Computed values

## Nb5W3 (R3m)
r2SCAN results
density: 12.39 g/cm³
energy above competing phases: 8 meV/atom
cohesive energy: 7.03 eV/atom
states at Fermi level: 0.87 per eV per atom

## Bi2AsS2 (C2/m)
r2SCAN+D4 results
net magnetic moment: 0.0 μB/atom

## (001) BiSc3S6 surface (C2/c), against: Si
band alignment in G0W0 (on r2SCAN's bands) results
ionisation energy by G0W0: 6.31 eV
electron affinity by G0W0: 3.42 eV
barrier for electrons from silicon by G0W0 at the most stable face: 1.20 eV
barrier for holes from silicon by G0W0 at the most stable face: 0.38 eV
limiting barrier from silicon by G0W0: 0.38 eV

## CuIn2AsTe2 (I-4m2)
r2SCAN+rVV10 results
remark: no self-trapped carrier was found
hole self-trapping energy: 0.00 eV

## TaNb3C4 (Cmmm)
r2SCAN results
volume: 11 Å³/atom

## Ga4SnSb2Te (I-4)
r2SCAN results
net magnetic moment: 0.0 μB/atom

## NbSbO5 (C2/c)
r2SCAN results
formation energy: -2.2 eV/atom

## CaHf2OsIr2 (P-3m1)
r2SCAN results
shear modulus: 76.8 GPa
Young's modulus: 201 GPa

## (001) ordered Ge0.25Si0.75 surface (P-4m2)
r2SCAN results
remark: may be polar
surface energy: 1.4 J/m2

## GaAl2Sb3 (Cc), (010) surface
r2SCAN+rVV10 results
ionization energy: 5.0 eV

## RbLiS2O7 (P-1)
r2SCAN results
formation energy: -1.8 eV/atom

## KLu2CuS4 (Cmcm)
r2SCAN results
volume: 22 Å³/atom

## (10-10) ordered Sc1.5Ga0.5N surface (P63/mmc)
r2SCAN+rVV10 results
work function: 3.1 eV

## Li3Cu6Al (P21/m)
r2SCAN results
surface energy of the lowest termination of the easiest face: 0.62 J/m²
work function of the lowest termination of the easiest face: 2.67 eV

## (130) Ti2ZnO surface (Cmcm)
r2SCAN results
surface energy: 1.6 J/m2

## In6Al7 (R-3m)
r2SCAN results
net magnetic moment: 0.0 μB/atom

## pabstite (BaSnSi3O9)
r2SCAN results
electronic permittivity by r2SCAN: 2.75

## CuGePS (R3m)
HSE06 results
computed band gap: 0.6 eV

## Cu2HgIn2S5 (C2221)
r2SCAN+rVV10 results
bulk modulus: 73 GPa

## AlGeP (Imm2)
r2SCAN+rVV10 results
formation energy: -0.4 eV/atom

## Ni5Si2 (P4/mmm), (100) surface, no spin
r2SCAN results
work function: 4.6 eV

## Cu2SnSe2S (Cmc21)
r2SCAN+rVV10 results
elongation of the equilibrium shape: 1.01
flatness of the equilibrium shape: 1.229
share of the equilibrium shape on its main form of face: 30 %
mean surface energy of the equilibrium shape: 0.44 J/m²
formation energy of a 5 nm particle: -0.260 eV per atom
sphericity of the equilibrium shape: 0.89

## MgFe2Ti2Sn(PO4)6 (R3), gap: HSE06, wavelength: 589, thickness: 500
r2SCAN+U with independent particles and HSE06's gap, where absorption reaches 1 per μm results
remark: by direct transitions alone, 0.05 eV above the indirect gap
photon energy at which absorption reaches 1 per μm: 2.59 eV

## (001) Au3Ga(NO2)4(NO3)16 surface (P-1)
r2SCAN+rVV10 results
remark: may be polar
surface energy: 0.3 J/m2